## gaseous SnH3⁻, singlet, anion of: tin trihydride
ωB97X-D3(BJ) results
harmonic wavenumber of normal mode 1 of 6 in order of increasing frequency: 746 cm-1
harmonic wavenumber of normal mode 2 of 6 in order of increasing frequency: 767 cm-1
harmonic wavenumber of normal mode 3 of 6 in order of increasing frequency: 767 cm-1
harmonic wavenumber of normal mode 4 of 6 in order of increasing frequency: 1601 cm-1
harmonic wavenumber of normal mode 5 of 6 in order of increasing frequency: 1601 cm-1
harmonic wavenumber of normal mode 6 of 6 in order of increasing frequency: 1613 cm-1

## aqueous reaction H2O2 + H14OSi9 (SMILES O[Si]12[SiH2][SiH]3[SiH2][SiH]([SiH2][SiH]1[SiH2]3)[SiH2]2) → H2O + H14O2Si9 (SMILES O[Si]12O[SiH]3[SiH2][SiH]([SiH2][SiH]([SiH2]3)[SiH2]1)[SiH2]2), purely implicit solvation in pure water, undissociated molecules at 1 M
r2SCAN-D4/SMD//B3LYP-D4 results
remark: checked against only a few measurements
reaction free energy at 25 °C: -496.3 kJ/mol

## a-SiO2 with 4.1 surface OH sites per nm², band of the Si-H stretch of SiH3 bonded to O (the higher in wavenumber of 2 such; 2 modes per cell) at the reacting site after the step O-H* + SiH3(NiPr2) → O-SiH3* + HNiPr2, A_cell = 1.5 nm²
PBEsol results
remark: not checked against measurements; one small patch, and a learned potential made the glass; the product may have lower forms; rough, from few k-points
integrated IR absorption intensity per cell, summed over both in-plane polarisations: 76 km/mol

## AlN(10-10), with one F on each top Al and one H on each top N, band of the Al-F stretch of F bonded to Al (one mode per cell), A_cell = 0.9 nm²
PBEsol results
remark: not checked against measurements; rough, from few k-points
integrated IR absorption intensity per cell, summed over both in-plane polarisations: 160 km/mol

## H-covered 4H-SiC(0001) with bilayer steps, reaction SiHCl(g) + H* → SiH2Cl* (insertion in a surface bond) at a surface C atom at a step's edge, 2.62 nm² cell
ωB97M-V//r2SCAN+rVV10 with a CCSD(T) cluster correction results
remark: not checked against measurements
binding energy before reaction (negative if bound): -0.53 eV
product energy referenced to the separated reactants: -1.89 eV

## dissociative electron capture by gaseous SbFCl to give SbCl + F⁻
ωB97M-V//ωB97X-D3(BJ) results
remark: not checked against measurements
thermochemical onset at 0 K: 1.02 eV

## amorphous InGaZnO4 with a low mass density of 5.53 g cm⁻³, O atom (neighbours Ga at 1.83 Å (which has 4 O), Ga at 1.90 Å (5 O), Zn at 1.97 Å (4 O)), pristine, quenched model 4, 1 eV broadening, energies calibrated against the measured ZnO peak
LAK with a full core hole on r2SCAN geometries results
remark: not checked against measurements; a learned potential made the glass
O K-edge peak absorption cross section (single peak): 1.35 Mb

## SiHCl2 adsorbed on Si-terminated MnP-type RhSi(011) (axes b < a < c)
rev-vdW-DF2 results
remark: some starts fell apart, so it may be short-lived
net adsorbate charge (Bader partitioning of the electron density): 0.07 e
adsorption-induced work function change at a coverage of one adsorbate per 1.58 nm²: 0.01 eV
harmonic ν_max of the adsorbate: 1575 cm-1

## amorphous Si3N4 with surface densities of 4.3 NH2 and 4.3 NH per nm², reaction [CH2O3S]H* + RuO4 → [CH2O3S]ORuO2(OH)* at a full inhibitor layer of methanesulfonic acid (bound by MeSO3H + NH2* → CH3SO3* + NH3; 3.4 per nm²), slab cell with a surface area of 1.16 nm²
optB88-vdW//r2SCAN+rVV10 results
remark: not checked against measurements; an unconfirmed saddle; its edge-sharing tetrahedra may be unusually reactive; one patch of a glass that a learned potential made; the slab has a lower form
ΔETS (vs. separated reactants): 1.10 eV
surface reaction barrier starting from the adsorbed state: 1.71 eV

## MgAg2Cd in Fm-3m
PBEsol results
remark: not checked against measurements
specific Sharvin conductance, (001) plane: 0.815 ×10¹⁵ S/m²
specific Sharvin conductance, (110) plane: 0.798 ×10¹⁵ S/m²
specific Sharvin conductance, (111) plane: 0.838 ×10¹⁵ S/m²
average Sharvin conductance per unit area over all plane orientations: 0.816 ×10¹⁵ S/m²

## gas-phase dissociation Nb(NtBu)F3⁻ → NbF3 + NtBu⁻
ωB97M-V//ωB97X-D3(BJ) results
remark: not checked against measurements; a ground state's spin is unsure
ΔE_diss(0 K): 6.11 eV

## Al_In with added H near the a-HfO2/a-In2O3 interface, 0.3 Å from interface 1 on the amorphous In2O3 side
HISS results
remark: one site in one model; not checked against measurements
passivation reaction energy at the midgap Fermi level of amorphous In2O3, chemical potential set by H2 molecules (negative if exothermic): -2.36 eV

## Co(0001) (clean surface), surface Co atom (bonded to 9 Co, and to Al of the adsorbate; level with the adsorbate-free surface's top heavy atom; one of 3 alike) beside reacted AlMe3 (split into CH3Al (on Co) and 2 × CH3 (on Co)), adsorbed at an areal density of 1.19/nm²
PBEsol ΔSCF on r2SCAN+rVV10 geometries results
remark: its lab check passed, but had no case like this; its calibration, in a metal, may not carry over; other products may be lower; about the mean of a spin-split line
Co 2p3/2 core-electron binding energy (CEBE) from EF on a scale anchored to one measured line: 778.19 eV

## Si(OH)2F–OSiH3 + H2O (aqueous Si–O cleavage assisted by NH3, SiO2 cluster model), associative attack at 1 molar etchant, with 3 more water molecules included explicitly
ωB97M-V/SMD//B3LYP-D4 results
remark: this method missed its lab check
Eel(reactant complex) − Eel(separated reactants): -63.8 kJ/mol
electronic energy ΔE of transition state 1 (hydrogen transfer and Si–O bond formation) referenced to the free reactants: -28.8 kJ/mol
Eel(adduct intermediate) − Eel(separated reactants): -74.7 kJ/mol
electronic energy of the second saddle point (Si-O breaking) relative to the separated-reactant asymptote: -31.8 kJ/mol
electronic energy of the exit-channel complex relative to the separated-reactant asymptote: -55.9 kJ/mol

## pyridine adsorbed on bare TiN(100), molecular adsorbate, areal density 0.86 nm⁻²
vdW-DF2 results
shortest N_ads–Ti_surf bond distance: 2.11 Å

## reaction Ru(cymene)(chd)(g) + 8 N2H4(g) → Ru(s) + 16 HCN(g) + 19 H2(g), chd: 1,3-cyclohexadiene, cymene: p-cymene
RPBE//rev-vdW-DF2 results
remark: this method missed its lab check, putting depositions too far uphill
electronic contribution to the reaction energy: 16.77 eV
reaction free energy ΔG(T = 200 °C, pi = 1 bar for each gas): -6.05 eV
reaction free energy ΔG(T = 300 °C, pi = 1 bar for each gas): -9.71 eV
reaction free energy ΔG(T = 400 °C, pi = 1 bar for each gas): -13.43 eV

## gaseous SeMe(iPr)
PBE0-D3(BJ) results
minimum Se-C distance from the central atom to a ligand: 1.940 Å
longest Se-C bond length, centre to ligand: 1.964 Å
IAO charge on the central Se: 0.11 e
q_Bader(Se), central atom: 0.14 e

## sinoite (Si2N2O), phosphorus dopant on a silicon site, charge -2, spin 1/2, about C1 symmetry, nucleus: Si with 3 N at 1.63 to 1.78 Å and 1 O at 1.66 Å, 3.94 Å from the atom with the most spin
DD-PBE0 on HSE06 geometries results
remark: this charge is never the stable one; the isotropic part lacks core polarization
isotropic hyperfine constant a(²⁹Si): -5.52 MHz
axial component b of the ²⁹Si hyperfine tensor (A∥ = a + 2b): -1.36 MHz

## polar orthorhombic (Pca21) HfO2, (001) film, biaxial in-plane strain of +2%
PBEsol results
remark: not checked against measurements
cell length a: 5.333 Å
lattice parameter b: 5.118 Å
lattice constant c: 4.983 Å

## surface step NH3* + F* → NH2* + HF* on an Mo(110) slab carrying 10.7 preadsorbed F atoms per nm², lateral cell area: 1.12 nm²
r2SCAN+rVV10//rev-vdW-DF2 results
remark: not checked against measurements; the layer rearranges into a higher form than its reference, and a lower one may exist; an adsorbed state may be short-lived; the layer has a lower arrangement that the search missed
reaction energy E_rxn, non-interacting separate adsorbates: 0.71 eV

## H at the coincidence interface of Ru(0001) with N-terminated wurtzite AlN(000-1), most stable interstitial site, one solute atom per 0.76 nm², matched at 4:3 surface cells, rotated by 30°, AlN strained by 0.5% and 0.5%
r²SCAN results
remark: not checked against measurements; an idealized interface, with no sites tried inside the AlN
solute binding energy relative to an interstitial site in bulk Ru, negative if bound: -0.07 eV

## model Ru native oxide: disordered RuO2 overlayer on Ru(0001), 3.8 OH per nm², reaction O-[C3H9Si]* + Ru(EtCp)2 → O-Ru(EtCp)* + [C3H9Si]EtCp (Ru(EtCp)2 = bis(ethylcyclopentadienyl)ruthenium) at a full inhibitor layer of (dimethylamino)trimethylsilane (bound by SiMe3(NMe2) + H* → SiC3H9* + C2H7N; 2.5 per nm²), slab cell with a surface area of 1.57 nm²
rev-vdW-DF2//r2SCAN+rVV10 results
remark: not checked against measurements; from a constrained structure, not a true saddle; its electronic state is in doubt; one patch of a glass that a learned potential made
ΔETS (vs. separated reactants): 3.85 eV
surface reaction barrier starting from the adsorbed state: 4.47 eV

## Ba5Pb3 in I4/mcm, r2SCAN structure
r2SCAN + spin-orbit coupling + Boltzmann transport with a constant mean free path results
remark: the same calculation in r2SCAN missed its lab check; the structure isn't fully relaxed; so anisotropic that a polycrystal's value can lie far from the mean
ordinary low-field Hall coefficient RH for B ∥ a at 295 K (negative for electrons): -76.3 ×10⁻¹⁰ m³/C
low-field ordinary Hall coefficient RH at 295 K for B ∥ c: 72.6 ×10⁻¹⁰ m³/C
orientationally averaged weak-field ordinary Hall coefficient at 295 K: -26.7 ×10⁻¹⁰ m³/C

## initially bare bixbyite In2O3(111), after replacing 6.8 O per nm² by S, 1.78 nm² cell
r2SCAN+rVV10 results
remark: from a provisional projection
average In-O back-bond ICOHP before surface modification (bonds that stay intact, surface In that receives 3 added S): -2.74 eV
final-state average ICOHP of the unbroken back bonds to O of surface In atoms having 3 added S neighbors: -2.79 eV